First-principles data

compound, symmetry, case, method, remark, result
second transition state for Si–O bond cleavage in Si(OSiH3)2(OH)-OSiH3 (SiO2 cluster model) by NH3 in aqueous solution, -, "3 further explicit waters, etchant at 1 mol/L, associative path; at this point: Si-O forms", ωB97M-V/SMD//B3LYP-D4, -, Si(central)–O(leaving) Wiberg index 0.61; intrinsic atomic orbital (IAO) charge on the Si center 1.82 e; q_IAO(leaving O) -1.02 e; forming-bond Si–O Wiberg index 0.15
MoF5 adsorbed on tetragonal MoSi2(110) with mixed Mo/Si termination, -, -, rev-vdW-DF2, this method missed its lab check on binding energies, harmonic free energy of adsorption at 10 Pa and 200 °C -2.02 eV; harmonic free energy of adsorption at 10 Pa and 300 °C -1.72 eV; harmonic free energy of adsorption at 10 Pa and 400 °C -1.43 eV
the gas-phase dissociative ionization e⁻ + Hacnac → CH3NHC(CH2)CHC(O)CH3 + H⁺ + 2 e⁻, -, parent molecule: 4-methylamino-3-penten-2-one, r2SCAN-D4//ωB97X-D3(BJ), -, "Eth (thermochemical, 0 K) 17.27 eV"
charge-compensated Ba-doped tetragonal Hf0.5Zr0.5O2 (P42/nmc) with Ba on 3.12% of cation sites and vacancies on 1.56% of O sites, -, "clamped to the polar phase's (001) plane at -3% biaxial strain, in its own lowest orientation, one quasi-random Zr16Hf15BaO63 cell", DFT-PBEsol, "the same calculation in r2SCAN+rVV10 missed its lab check; the tetragonal cell is distorted, and is tetragonal only on average", "εr^S (static, mean) 29.1; static relative permittivity perpendicular to the film (constant strain, fourfold axis normal to the film) 21.0; smallest principal value of εr^S (static) 21.0; intermediate principal static κ at fixed strain 30.3; largest principal static εr at constant strain 36.1"
cubic Sn3Y, -, "(001) top surface, current in that plane and perpendicular to [100], single crystal with fully diffuse surfaces", r2SCAN + a Boltzmann size-effect model, not checked against measurements; its bulk resistivity comes from a calculation that missed its lab check; the phonons aren't converged, thin-film resistivity at 295 K and 5 nm thickness 38.1 μΩ cm; thin-film resistivity at 295 K and 10 nm thickness 32.8 μΩ cm; thin-film resistivity at 295 K and 20 nm thickness 30.3 μΩ cm
clean (110) surface of molybdenum, -, "reaction MoO2Cl2 → MoO2Cl* + Cl* at a full inhibitor layer of diethyl sulfide (bound by Et2S → C2H5S* + C2H5*; 2.6 per nm²), 1.54 nm² cell, gas at 10 Pa", transition-state theory on optB88-vdW//r2SCAN+rVV10, "not checked against measurements; the inhibitors move aside, over an unknown barrier; the product can fall back, so it assumes a further step that takes 1 s; with estimated vibrations", "lg(r_net / s⁻¹) per site, competing pathways excluded, T = 250 °C -6.2; lg(r_net / s⁻¹) per site, competing pathways excluded, T = 400 °C -4.8; lg(r_net / s⁻¹) per site, competing pathways excluded, T = 550 °C -4.0"
RhSi (rhodium silicide), Pnma, "O bound to the Si vacancy, O next to 2 Si and 1 Rh", DFT-r2SCAN, not checked against measurements, vacancy trapping energy of interstitial oxygen neglecting zero-point energy (positive when trapping is favorable) 1.77 eV; vacancy trapping energy of interstitial oxygen with zero-point correction (positive when trapping is favorable) 1.79 eV
the reaction Ni(acac)2* → Ni(CH3C(O)CC(CH3)O)(acac)* + H* on Al/Ni-terminated NiAl(110) precovered with 1.8 acac per nm², -, "1.64 nm² cell, acac: acetylacetonate", rev-vdW-DF2, this method missed its lab check on clean surfaces' barriers, activation energy (Ea) relative to the adsorbed reactant state 0.98 eV; transition-state energy referenced to the vapor-phase reactant -0.64 eV
the gas-phase dissociative ionization e⁻ + SnCl2(PMe3) → SnCl(PMe3)⁺ + Cl + 2 e⁻, -, -, r2SCAN-D4//ωB97X-D3(BJ), not checked against measurements, "Eth (thermochemical, 0 K) 9.99 eV"
Ge–O bond cleavage in Ge(OH)2F-OGe(OH)3 (a cluster model of GeO2) by HF together with H3O⁺ in aqueous solution, -, "3 further explicit waters, etchant at 1 mol/L, its parts already together, associative path", PBE0-D3(BJ)/SMD//B3LYP-D4, this method missed its lab check; the change with temperature is unreliable, log10 of the reaction rate per bond in 1/s from the Eyring equation at 80 °C with the preassociated etchant complex at 1 M 7.2
Pb2ZrTiO6, R3m, "Sn on Pb's site, on the 3a site with 9 O neighbours at a mean 2.77 Å", DD-RSH-CAM, -, "shortest Sn–O bond length, q = +2 2.01 angstrom; displacement of Sn from the lattice site in charge state +2 0.55 angstrom; shortest Sn–O bond length, q = 0 2.18 angstrom; displacement of Sn from the lattice site in charge state 0 0.23 angstrom"
overall reaction NbF5(g) + (13/4) SiH4(g) = NbSi2(s) + (5/4) SiF4(g) + (13/2) H2(g), -, -, optB88-vdW//rev-vdW-DF2, "this method missed its lab check, putting depositions too far uphill", ΔE_rxn (electronic) -3.23 eV; reaction free energy at 200 °C with each gas at 1 bar -4.87 eV; reaction free energy at 300 °C with each gas at 1 bar -5.18 eV; reaction free energy at 400 °C with each gas at 1 bar -5.51 eV
sapphire (Al2O3), -, "Si in an interstitial position, charge +4", DFT-HSE06, -, shortest Si–O distance around Si (×6) 1.77 angstrom; Si–O bond-stretching force constant (6 nearest O neighbours) 7.5 eV/Å²; shortest Si–Al distance around Si (×2) 2.32 angstrom; Si–Al bond-stretching force constant (2 nearest Al neighbours) 13.4 eV/Å²
an O vacancy near the interface of amorphous HfO2 on amorphous InGa3Zn2O8, -, "5.8 Å into the amorphous HfO2 from interface 1, at a site bonded to 4 Hf", TASK, one site in one model; shallow levels aren't counted; a lower structure may be missing, stable charge state across the a-InGa3Zn2O8 band gap 2 e
the Σ75 (7-51)[11-2] symmetric tilt grain boundary in diamond-cubic Si, -, -, DFT-r2SCAN, "from thin grains and few k-points, so it can be tenths of an eV off", topmost occupied level with respect to the bulk VBM -0.07 eV; lowest unoccupied level minus the bulk CBM 0.16 eV
Cu(acac)2 adsorbed on Al-terminated θ-CuAl2(001) precovered with 10.9 O per nm², -, "1.83 nm² cell, acac: acetylacetonate", rev-vdW-DF2, the surface itself rearranges; the layer rearranges into a lower form than its reference; an adsorbed state may be short-lived; it may split as it lands, Bader charge on the adsorbate (net) -1.67 e; adsorption-induced work function shift Δφ -1.10 eV; maximum harmonic vibrational wavenumber of the adsorbate 3100 cm^-1